Calculated properties

Compound  Case  Method  Remark  Result
SiO₂ glass  one CO2 molecule, at the bottleneck of one simulation cell, within a ring of 7 Si and 7 O, centered 2.06 Å from the nearest atom of the unperturbed glass, shortest contact C···O 2.55 Å  r²SCAN+rVV10  not checked against measurements; a learned potential made the glass  E_TS − E_gas for permeation (TS: highest point of the easiest path through the glass, gas: free-gas reference state) 0.56 eV; energy barrier for diffusion along the easiest path through the glass (highest point minus lowest-energy site) 1.02 eV; ΔE_ZPE for the barrier to permeation 0.04 eV
Si₂₇C₁₈O₄₅H₅₄ supercell representing low-k OSG (SiCOH) with 2 terminal methyls per 3 Si  one HF molecule, at the limiting aperture of a single model cell, centered 2.43 Å from the closest atom of the undeformed glass, with a nearest contact of 2.20 Å from diffusant H to network H  r²SCAN on r²SCAN+rVV10 geometries  not checked against measurements; the glass is a bond-switching model; a lower path may be missing  E_TS − E_gas for permeation (TS: highest point of the easiest path through the glass, gas: free-gas reference state) -0.12 eV; energy barrier for diffusion along the easiest path through the glass (highest point minus lowest-energy site) 0.35 eV